First-principles data

We ran harmonic transition-state theory on rev-vdW-DF2 on NH<sub>2</sub>N* dissociation to NHN* + H* at the (100) surface of rhodium (remark: this method missed its lab check on barriers) and found that its lg(k<sub>fwd</sub>/s⁻¹) at 200 °C is 5.4, its lg(k<sub>fwd</sub>/s⁻¹) at 300 °C is 6.5, its lg(k<sub>fwd</sub>/s⁻¹) at 400 °C is 7.3 and its log10 k<sub>b</sub> (s⁻¹ per site, unit coverages) at 300 °C is 1.0.
We ran harmonic transition-state theory on r2SCAN+rVV10//rev-vdW-DF2 on the reaction Ru(C6H6)(tmm)* → Ru(tmm)* + C6H6* on Ru(0001) precovered with 7.5 NH per nm² (1.59 nm² cell, tmm: trimethylenemethane) (remark: the same calculation in rev-vdW-DF2 missed its lab check on clean surfaces' barriers; the layer has a lower arrangement that the search missed; the path may rise further; only an estimate, as no saddle converged; may be too fast, as any rise to the separated fragments isn't counted) and found that its lg(k<sub>fwd</sub>/s⁻¹) at 200 °C is 1.6, its lg(k<sub>fwd</sub>/s⁻¹) at 300 °C is 3.5 and its lg(k<sub>fwd</sub>/s⁻¹) at 400 °C is 4.9.